Within r2SCAN+rVV10, CoPtAl2 intermetallic (space group Pmc2_1, orthorhombic) is found to have a volume of 13.4 Å³ per atom.